Dy2O3 (Ia-3), Bi on Dy's site, on the 8a site with 6 O neighbours at a mean 2.28 Å by r2SCAN meta-GGA -> Bader charge of the Bi atom in charge state +2 2.52 e, Bader charge of the Bi atom in charge state 0 1.89 e, Bader charge of the Bi atom in charge state -2 0.73 e